[HSE06@PBE] Sb2Se3 (No. 62), -1% uniaxial strain along [001]: calculated minimum direct band gap = 1.220 eV; vs measured: unstrained Sb2Se3 (orthorhombic, Pnma): smallest direct gap = 1.17 eV (298 K)
[HSE03] TiSn2S4Se2 (No. 156), +6.75% shear strain between [1-100] and [0001]: calculated minimum direct band gap = 0.876 eV
[HSE06] PbO, nanosheet, +6% uniaxial strain in its plane, at right angles to a shortest lattice vector, other dimensions held: calculated minimum direct band gap = 3.137 eV
[rev-vdW-DF2] Sn3CdO4 (No. 160), at 1 GPa: calculated minimum direct band gap = 1.365 eV
[HSE06@PBE] Hf3ZrO8 (I-42m): calculated minimum direct band gap = 6.409 eV
[PBEsol] BaNaAgSnSe4 (No. 5), at 4 GPa: calculated minimum direct band gap = 1.057 eV
[mBJ] ScAlB2N4 (No. 6): calculated minimum direct band gap = 3.487 eV
[HSEsol] VOF3 (No. 14), +1.5% biaxial strain in the (010) plane: calculated minimum direct band gap = 5.209 eV